Computed values

With LDA, we obtain for monoclinic GeSi5 in No. 12 a volume per atom of 20.1 Å³ per atom.